Computed values

We ran DFT-r2SCAN on half-Heusler VCoGe and found that its net spin moment is 0.00 μB per atom. We ran DFT-r2SCAN on TlO (R-3m) and found that its net spin moment is 0.00 μB per atom. We ran r2SCAN+rVV10 on tetragonal GaF (P4/nmm, tetragonal) and found that its net spin moment is 0.00 μB per atom. We ran DFT-r2SCAN on rhombohedral Ge2AsSe (R-3m, rhombohedral) and found that its net spin moment is 0.00 μB per atom. When tetragonal LaMg2TaN4 (I-42m, tetragonal) is calculated with DFT-r2SCAN, the net spin moment is 0.00 μB per atom. When monoclinic Y3BiOF10 (Pm, monoclinic) is calculated with DFT-r2SCAN, the net spin moment is 0.00 μB per atom. We ran DFT-r2SCAN on trigonal NaLi5Zn3S6 (P31m, trigonal) and found that its net spin moment is 0.00 μB per atom. We ran DFT-r2SCAN on Rh3AlBi2 (P63/mcm) and found that its net spin moment is 0.00 μB per atom. When cubic Hf(CN2)2 (Pn-3m, cubic) is calculated with DFT-r2SCAN, the net spin moment is 0.00 μB per atom. When hexagonal Ba3CoN3 (P63/m, hexagonal) is calculated with DFT-r2SCAN, the net spin moment is 0.00 μB per atom. When monoclinic Nd3Ni2Ta3O14 (C2, monoclinic) is calculated with r2SCAN+U (remark: 4f moments left out), the net spin moment is 0.00 μB per atom. When rhombohedral NaSnCl3 (R3c, rhombohedral) is calculated with r2SCAN+rVV10, the net spin moment is 0.00 μB per atom. When AlN (P6122) is calculated with DFT-r2SCAN, the net spin moment is 0.00 μB per atom. When tetragonal Ag2InBO4 (I-4, tetragonal) is calculated with DFT-r2SCAN, the net spin moment is 0.00 μB per atom. When trigonal PoTe2 (P-3m1, trigonal) is calculated with r2SCAN+rVV10, the net spin moment is 0.00 μB per atom. We ran DFT-r2SCAN on monoclinic LaHfZr4GeNbO16 (P21, monoclinic) and found that its net spin moment is 0.00 μB per atom. We ran DFT-r2SCAN on LiNiAl2 (Fm-3m) and found that its net spin moment is 0.00 μB per atom. We ran DFT-PBEsol on rhombohedral Ta4C3SCl (R3m, rhombohedral) and found that its net spin moment is 0.00 μB per atom. When monoclinic Ba4Pb4Ti3Nb4O24 (Cm, monoclinic) is calculated with DFT-HSE06, the net spin moment is 0.00 μB per atom. We ran DFT-r2SCAN on tetragonal SiO2 (I-4, tetragonal) and found that its net spin moment is 0.00 μB per atom. We ran DFT-r2SCAN on monoclinic Pd5Au2O8 (P21/c, monoclinic) and found that its net spin moment is 0.00 μB per atom. We ran DFT-r2SCAN on monoclinic Na2LiSi3 (C2/c, monoclinic) and found that its net spin moment is 0.00 μB per atom. We ran DFT-r2SCAN on orthorhombic CoNiB (Fmmm, orthorhombic) and found that its net spin moment is 0.00 μB per atom. When MAX-phase Ti2GaN is calculated with DFT-r2SCAN, the net spin moment is 0.00 μB per atom. We ran r2SCAN+rVV10 on SrSe3 (P-4) and found that its net spin moment is 0.00 μB per atom. We ran DFT-r2SCAN on CsRbLa2Si2O8 (P21) and found that its net spin moment is 0.00 μB per atom. When cubic Ta2MoCo20B6 (Fm-3m, cubic) is calculated with DFT-r2SCAN, the net spin moment is 0.82 μB per atom. We ran DFT-r2SCAN on trigonal Be2Si8C9 (P3m1, trigonal) and found that its net spin moment is 0.00 μB per atom. When rhombohedral Cu2Be13Te14 (R3m, rhombohedral) is calculated with r2SCAN+rVV10, the net spin moment is 0.00 μB per atom. We ran r2SCAN+rVV10 on monoclinic CuAuAs2Te2 (P21/c, monoclinic) and found that its net spin moment is 0.00 μB per atom. We ran DFT-r2SCAN on orthorhombic Li3Be3As2P (Cmme, orthorhombic) and found that its net spin moment is 0.00 μB per atom. We ran DFT-r2SCAN on RbZr5N6 (P-3m1) and found that its net spin moment is 0.00 μB per atom.